{"formula": "hexagonal CdH₂O₂", "case": "+1.5% [112̄0] uniaxial strain", "xc": "r2SCAN+rVV10", "CBM effective mass [m_0]": 0.33}
{"formula": "La3Si2N3O4", "sg": "Immm", "xc": "revTPSS", "CBM effective mass [m_0]": 0.46}
{"formula": "CdSnO3", "sg": "Pnma", "case": "+2.25% uniaxial strain along [010]", "xc": "PET-OMat-S+D3(BJ) (machine-learned potential)", "elastic strain energy [meV atom⁻¹]": 3.773, "uniaxial tensile stress (negative in compression) [GPa]": 4.206}
{"formula": "Y₆ScGaN₈", "sg": "C2/m, no. 12", "case": "+1% [001] uniaxial strain", "xc": "DFT (PBE)", "maximum distance from Y to its first-shell neighbors [Å]": 2.488, "mean ε_trans [%]": -0.213}